[r2SCAN meta-GGA] Si: the Si(001) surface with 1 C, 1 O and 1 H added, structure cce3fd: E − E_start = -0.44 eV
[PBEsol] ZrO2: monoclinic ZrO2 with 1 C and 2 Y added, and 2 Zr removed, structure 995e4f: E − E_start = -0.92 eV
[PBEsol] SiC: 4H-SiC with 2 Al and 1 C added, and 3 Si removed, in charge state −2, structure 28a276: E − E_start = 0.03 eV
[PBEsol] GaN: the GaN(10−10) surface with 4 Mg added and 3 Ga removed, structure 52d069: E − E_start = -0.25 eV
[PBEsol] Ru(0001) + 1 C + 1 O (structure 004673): E − E_start = -1.16 eV
[PBEsol] In2O3: In2O3 with 1 Al, 1 N and 2 H added, and 1 In removed, in charge state −1, structure c5e08f: E − E_start = -4.49 eV
[PBEsol] AlN: AlN with 1 B, 1 Sc and 1 H added, and 2 Al removed, in charge state −1, structure 6fec5e: E − E_start = -1.94 eV
[r2SCAN meta-GGA] HfO2: polar orthorhombic HfO2 with 2 La and 2 H added, and 2 Hf and 1 O removed, in charge state −2, structure dbb3ac: E − E_start = -5.62 eV
[r2SCAN meta-GGA] Cu: the Cu(111) surface with 2 Cu and 1 Si added, structure b661ea: E − E_start = -0.49 eV
[r2SCAN meta-GGA] MgO: MgO with 1 C, 1 O and 3 H added, and 1 Mg removed, in charge state +1, structure 702e6a: E − E_start = -0.21 eV
[PBEsol] Al2O3: α-Al2O3 with 1 Al and 1 H added, in charge state +2, structure a16233: E − E_start = 0.28 eV
[r2SCAN meta-GGA] Ge: the Ge(001) surface with 3 O and 2 H added, structure 20a9ef: E − E_start = -0.45 eV
[PBEsol] MoS2: monolayer MoS2 with 1 H added and 3 Mo removed, structure c05be1: E − E_start = -0.10 eV
[PBEsol] TiN: the TiN(001) surface with 3 O added, structure 0df35a: E − E_start = -2.29 eV
[PBEsol] SiO2: α-quartz with 3 Ge and 1 O added, and 3 Si removed, in charge state −2, structure 1832f2: E − E_start = -0.98 eV
[PBEsol] InAs: the InAs(110) surface with 1 O and 2 S added, structure 5fd462: E − E_start = 0.10 eV